Compound & Symmetry & Case & Functional & Remark & Result \\
\hline
EtSH adsorbed on α-cristobalite SiO2(101) with 4.9 single silanols per nm² & - & adsorbed without dissociation, 0.61/nm² & rev-vdW-DF2//r²SCAN+rVV10 & the same calculation in r2SCAN+rVV10 missed its lab check & E$_{ads}$ (negative for stable adsorption) -0.58 eV \\
interstitial H in amorphous InGaZnO4 (cooled at 3 K/ps) & - & 168-atom sample no. 1 & HSE06 + transition-state theory with r²SCAN prefactors & a learned potential made the glass; the activation energy is too high, to judge by measurements; corrected for the glass's own relaxation & diffusion activation energy of the defect (charge state +1, 100–400 °C) 1.40 eV; log10 of the pre-exponential factor of the diffusion coefficient in cm²/s, q = +1, from 100 to 400 °C -0.4 \\
monoclinic HfO2 & P21/c & Re on Hf's site, in its lowest form at each charge & DD-r²SCAN & not checked against measurements & trace of the relaxation volume tensor for q = -1, E$_{F}$ at the VBM 3.1 Å^3; defect relaxation volume in charge state -1 at E$_{F}$ = E$_{CBM}$ 1.9 Å^3 \\
reaction of adsorbed cyclo[CCCH$_{2}$CH$_{2}$CCCH$_{2}$CH$_{2}$] with adsorbed O to adsorbed cyclo[CCCH$_{2}$CH$_{2}$CCCH$_{2}$CH] and OH on Ir(211) & - & - & optB88-vdW//rev-vdW-DF2 & the same calculation in rev-vdW-DF2 missed its lab check & activation energy relative to the separately adsorbed reactants 1.66 eV \\